Computed values

Calculations on the band of the rock of CH3 bonded to Si (mixed with the antisymmetric Si-C stretch of CH3 bonded to Si; the lower in wavenumber of 2 such; 2 modes per cell) at the reacting site after the step SiMe3(NMe2) → SiMe3* + NMe2* on bare monoclinic ZrO2(-111) (1.3 nm² cell) with r²SCAN+rVV10 (remark: the product may have lower forms) yield a share of the named motion in the band of 63 %.
Calculations on Zn_Al near the a-Al2O3/a-In3GaZn2O8 interface (5-coordinated site (all O) in amorphous In3GaZn2O8, 0.3 Å away from interface 1) with DFT-HSE06 (remark: one site in one model; shallow levels aren't counted) yield a stable charge with the Fermi level at the VBM of amorphous In3GaZn2O8 of 1 e and a stable charge with the Fermi level at the CBM of amorphous In3GaZn2O8 of -1 e.
Calculations on gaseous Sr(C5Me5) (name: (pentamethylcyclopentadienyl)strontium) with binary-encounter-Bethe (BEB) theory on G0W0 levels//ωB97X-D3(BJ) (remark: not checked against measurements) yield a total electron-impact ionization cross section at 50 eV of 32.2 Å², a total electron-impact ionization cross section at 70 eV of 32.6 Å², a total electron-impact ionization cross section at 100 eV of 30.7 Å², a total electron-impact ionization cross section at 200 eV of 23.4 Å², a total electron-impact ionization cross section at 500 eV of 13.3 Å² and a total electron-impact ionization cross section at 1000 eV of 7.99 Å².
Calculations on interstitial O near the interface of amorphous ZrO2 on amorphous Al2O3 (3.2 Å into the amorphous ZrO2 from interface 2, bonded to 2 O at charge +2, bonded to 3 Zr at charge -2) with DFT-HSE06 (remark: one site in one model; the defect moves or rebonds away from this site; its depth differs with its charge; this method missed its lab check) yield an isotropic O-17 hyperfine coupling of the atom with the most spin (charge state -1) of -45.1 MHz.
With optB88-vdW//rev-vdW-DF2, we obtain for SiCl4 on iPr-dad-precovered Co/Si-terminated CoSi(100) (0.6 iPr-dad/nm²) (1.56 nm² cell, iPr-dad: 1,4-diisopropyl-1,4-diazabutadiene) (remark: the same calculation in rev-vdW-DF2 missed its lab check on clean surfaces) an adsorption energy (negative if bound) of -0.82 eV.
With transition-state theory on PBEsol, we obtain for a single Co adatom on diamond(111), with one H on each top C atom (remark: the same calculation in r2SCAN+rVV10 missed its lab check on barriers; it has partly or wholly broken a bond of the surface; the prefactor is assumed, and may be tenfold off) a rate per path of hopping in the easiest direction (25 °C) of 0.19 s⁻¹, a rate per path of hopping in the easiest direction (100 °C) of 130 s⁻¹, a rate per path of hopping in the easiest direction (250 °C) of 220000 s⁻¹ and a rate per path of hopping in the easiest direction (400 °C) of 1.5e+07 s⁻¹.
With r²SCAN ΔSCF, we obtain for the metal atom (of those within 4 Å) whose 1s level changes most at interstitial H (charge +1) in amorphous In-Zn oxide (In:Zn = 1:2) (remark: not checked against measurements; a learned potential made the glass; some sites aren't minima in HSE06; some sites include a lasting rearrangement of the glass) a scatter (1σ) of the core-level Zn 2p binding-energy shift (over 21 sites where that is Zn) of 0.23 eV.
With rev-vdW-DF2, we obtain for the reaction CH3CH2CH3* → CH3CHCH3* + H* on W(110) a C-H distance in the transition state (breaking bond) of 1.57 Å, a magnitude of the transition state's imaginary frequency (rigid slab) of 934 cm-1, a net Bader charge on the adsorbate in the transition state of -0.37 e and a zero-point correction to the forward barrier of -0.16 eV.
Calculations on (Ba, Nb) co-doped monoclinic HfO2 (P21/c) with 6.25% Ba and 12.5% Nb on the cation sites (stress-free, Hf26Nb4Ba2O64 SQS supercell, one configuration) with HSE06 on r²SCAN+rVV10 geometries (remark: not checked against measurements) yield an energy relative to the polar Pca21 phase of -82.2 meV per formula unit.
Calculations on a near-interface V_In at the cation-terminated In0.5Ga0.5As(001)/Al2O3 interface (3.3 Å into the In0.5Ga0.5As from interface 2, the lower cation-terminated (001) face of In0.5Ga0.5As against Al2O3, at a site bonded to 4 As) with DFT-HSE06 (remark: one site in one model; the defect moves or rebonds away from this site) yield a net spin moment (charge state +3) of 0.00 μB and a shortest distance across the vacancy, As-As (charge state +3) of 2.49 Å.
With r²SCAN ΔSCF on r²SCAN+rVV10 geometries, we obtain for an F atom (bonded to Ti of the surface; F-surface Ti 1.75 Å) of reacted XeF2 (split into Xe (with no bond to the surface) and 2 × F (on Ti)) on bare anatase TiO2(101) (coverage 0.86 per nm²) (remark: not checked against measurements; other products may be lower) a core-level F 1s binding-energy shift (relative to F bonded to Xe in gaseous XeF2) of -1.63 eV, an initial-state part of the F 1s shift (relative to F bonded to Xe in gaseous XeF2) of -0.04 eV and a final-state (screening) part of the F 1s shift (relative to F bonded to Xe in gaseous XeF2) of -1.59 eV.
With DFT-r2SCAN, we obtain for a lithium interstitial defect adjacent to copper incorporated on the zinc sublattice in wurtzite ZnO (P63mc) (charge 0, Cs symmetry, local vibrational mode: the 4th highest of 7) (remark: its lab check passed, but had no case like this; may lie within the host's longitudinal optical band) an isotope shift of the harmonic wavenumber (⁶Li in place of ⁷Li at the defect's Li) of 12.4 cm-1.
Calculations on NH2 on EtCp-precovered Ru(10-15) (1.8 EtCp/nm²) (periodic surface cell of 1.69 square nanometres) with r²SCAN+rVV10//rev-vdW-DF2 (remark: the same calculation in rev-vdW-DF2 missed its lab check on clean surfaces) yield a formation energy (against NH3(g) and H2(g)) of -1.23 eV.
Calculations on an H atom (of a hydroxyl; nearest O at 0.983 and 1.95 Å; its O has Ga at 1.84 Å (which has 4 O), Zn at 2.02 Å (5 O)) at interstitial H (charge +1; as a hydroxyl; nearest metals Ga at 2.4 Å, Zn at 2.5 Å, In at 2.9 Å, Zn at 3.0 Å and Ga at 3.3 Å) in non-crystalline InGaZnO4 formed by cooling at 3 kelvin per picosecond with LAK on r²SCAN geometries (remark: such values missed their lab check, which had only other elements; a learned potential made the glass) yield a quadrupole coupling C_Q of ²H of 0.237 MHz and a field-gradient asymmetry η of 0.10.
With r²SCAN + one-dimensional multiphonon theory with HSE06 coupling, we obtain for a substitutional selenium impurity adjacent to a substitutional platinum impurity in diamond cubic Si (net spin moment: 1 μB for charge +1, 2 μB for charge 0) (remark: the spin is unsure; from an extrapolated curve; other routes probably dominate; such values missed their lab check badly, and real capture can be far faster) a direct multiphonon capture cross-section at 300 K (electron capture at charge +1) of 1.8e-15 cm² and a direct multiphonon capture cross-section at 300 K (hole capture at charge 0) of 7.7e-24 cm².
Calculations on an In atom (with a share of the trapped electrons; neighbours O at 2.10, 2.15, 2.32 and 2.49 Å; nearest metal Zn at 2.54 Å; 1.97 Å from the defect) at an O vacancy with one H 2.2 Å away (charge -1; as H on metal; the missing O was bonded to 2 In and 1 Zn; the metals nearest to the vacant site are Zn at 1.7 Å, In at 2.0 Å, In at 2.4 Å, Zn at 2.9 Å and Ga at 3.5 Å) in amorphous phase of In-Ga-Zn-O with 2:1:2 cation stoichiometry with HSE06 on r²SCAN geometries (remark: such values missed their lab check, which had only other elements; a learned potential made the glass; metals trap two of the electrons, and in HSE06 such forms are almost never as stable as charge +1) yield a quadrupole coupling C_Q of ¹¹⁵In of -476 MHz and a field-gradient asymmetry η of 0.43.